Ba2CuP2O8, thin film exposing the (001) face, thickness ≈ 13 Å, Se substituted for the outermost O
functional: PBEsol
remark: doubtful
WF: 5.94 eV

SrAgZn2In (Imm2), (100) surface, 8.6 Å film
functional: optB86b-vdW
WF: 3.58 eV

trigonal Mg6PtAg2 (#164), (10-10) face, 12.2 Å thick
functional: PBEsol
WF: 3.77 eV

Zr2Sn (I4/mcm), (101) surface, 4.4 Å film
functional: HSE06
WF: 3.86 eV